* Ga$_6$P$_3$As$_2$Sb (space group Cm, monoclinic): DFT (r2SCAN) calculated band gap E$_g$ 0.74 eV
* NbSiO4 (space group Cmmm): DFT (r2SCAN) calculated band gap E$_g$ 0.00 eV
* InAl$_2$P$_3$ (space group Pmm2, orthorhombic), +3% uniaxial strain along [010], other dimensions held: PBE+D3 calculated band gap E$_g$ 1.44 eV
* HfZrS4 (space group R-3m): AM05 calculated band gap E$_g$ 0.00 eV